{"formula": "UPS", "sg": "P4/nmm", "case": "neutral P vacancy, 24-atom cell", "xc": "DFT-LDA", "remark": "doubtful", "M_tot per cell [μB]": 15.77}
{"formula": "orthorhombic CoPd3Ni3", "sg": "Imm2", "xc": "EAM (force field)", "bulk elastic modulus [GPa]": 160}
{"formula": "Ca2LaIr", "sg": "Pnma", "case": "(110) surface, 8.9 Å film", "xc": "SCAN+rVV10", "theoretical electronic band gap [eV]": 0.00}
{"formula": "orthorhombic Sr2PdO4(010) slab", "sg": "Pbam", "case": "4.9 Å film", "xc": "HISS+SOC", "remark": "doubtful: it includes the strain energy of another functional's geometry", "surface energy γ [J/m^2]": 1.64}